{"formula": "amorphous InGaZnO4 quenched at 270 K/ps", "case": "O atom (of a hydroxyl; neighbours Zn at 2.04 Å (which has 6 O), Zn at 2.06 Å (4 O), In at 2.24 Å (6 O); H at 0.975 Å; 0.98 Å from the defect) at interstitial H (charge +1; as a hydroxyl; nearest metals Zn at 2.4 Å, Zn at 2.5 Å, Ga at 2.6 Å, In at 2.8 Å and Zn at 2.8 Å)", "xc": "r2SCAN", "remark": "not checked against measurements; a learned potential made the glass; includes a lasting rearrangement of the glass; without the cell's charged background, about 0.2 eV higher per unit of positive charge; with the core hole its sign may differ", "O 1s binding energy shift in the initial-state approximation, relative to the O mean in the pristine film [eV]": 1.06, "initial-state O 1s core-level binding energy shift relative to the same atom in the defect-free structure [eV]": 0.95}